Simulation summary

When the (110) surface of Ti2W2C3 in C2/m (8.7 Å film) is calculated with DFT (PBEsol), the mean density of states in a window of roughly ±0.2 eV centred on EF is 0.539 states/eV per atom.
We ran hybrid DFT (HSE06) on ordered In₀.₆Ga₀.₄As₀.₈Sb₀.₂ in Cm, monoclinic and found that its theoretical VBM–CBM gap is 0.00 eV.